Computed values

Calculations on ordered Rb1.5Na0.5OsO4 [P-3m1] with r²SCAN yield a size of the spin moment per osmium atom with spin-orbit interaction included of 0.64 μ_B and a size of the spin moment per oxygen atom with spin-orbit interaction included of 0.17 μ_B.